Crystal  Case  Theory  Remark  Result
(0001) surface of GaN, hydrogen-terminated away from the reaction site  reaction In(CH3)3(g) + NH2* → NH(In(CH3)2)* + CH4(g) (exchange with a surface group; the two bonds swap partners) at a surface Ga atom, H coverage of 3/4 monolayer, adjacent Ga-H group, surface supercell of 1.05 nm²  HSE06-D3(BJ)//r2SCAN+rVV10  not checked against measurements; the surface rearranged as it relaxed  reaction energy (from the separated reactants to the separated products) -0.98 eV; reaction energy (from the separated reactants to the adsorbed products, before desorption) -1.31 eV; desorption energy of the gaseous product 0.34 eV
decomposition of adsorbed cyclo[CH2CH2CHCHCH] to adsorbed cyclopentadiene and adsorbed H on Ir(211)  -  r2SCAN+rVV10//rev-vdW-DF2  not checked against measurements  reaction energy (each species adsorbed separately) -0.91 eV
N2H4* + Br* → NH2NH* + HBr* on Mo(110) (3.6 Br/nm² precoverage)  supercell area of 1.12 nm²  RPBE//rev-vdW-DF2  not checked against measurements  reaction energy (each species adsorbed separately) 1.36 eV
MgSiO3 glass  reaction Mg-O + HF → Mg-F + H-O of one molecule with one Mg-O bond, at one 3.05 Å bond picked as typical, with the attacked Mg bonded to 5 O, and the leaving O to 2 Si at angles of 77° and 149° to the bond  PBE0-D3(BJ) on r2SCAN+rVV10 geometries  the same calculation in r2SCAN+rVV10 missed its lab check on reaction energies; a learned potential made the glass; other bonds change too; the search is unsure in glasses with a metal; the attacked bond doesn't fully break; counted from a lower form of the glass  reaction energy (from the free gas and the empty glass, negative if favourable) 0.41 eV
reaction Rh(CH2CHCHCH2)(Cp)* + O* → Rh(Cp)* + CH2CHCHCH2O* on Rh(211)  -  optB88-vdW//rev-vdW-DF2  this method puts whole depositions too far uphill  reaction energy (each species adsorbed separately) -0.61 eV
the reaction B2* → 2 B* on Al/Co-terminated CoAl(110)  -  optB88-vdW//rev-vdW-DF2  not checked against measurements; the surface itself rearranges  reaction energy (each species adsorbed separately) -0.90 eV
clean C54-TiSi2(001)  reaction EtOH → OEt* + H* (by O-H scission; EtOH = ethanol), surface cell area 1.57 nm²  rev-vdW-DF2//r2SCAN+rVV10  not checked against measurements; other bonds change too; the slab has a lower form  reaction energy (from the separated reactants to the adsorbed products) -1.89 eV
OH-terminated disordered RuO2 layer on Ru(0001) at 3.8 OH/nm², modelling native ruthenium oxide  reaction O-H* + Hf(NMe2)4 → O-Hf(NMe2)3* + HNMe2 (Hf(NMe2)4 = tetrakis(dimethylamido)hafnium) at a full inhibitor layer of (dimethylamino)trimethylsilane (bound by SiMe3(NMe2) + H* → SiC3H9* + C2H7N; 2.5 per nm²), surface cell area 1.57 nm²  optB88-vdW//r2SCAN+rVV10  not checked against measurements; a surface atom is drawn up, over an unknown barrier; its electronic state is in doubt; one patch of a glass that a learned potential made; the separated products may be too high  reaction energy (from the separated reactants to the separated products) -0.25 eV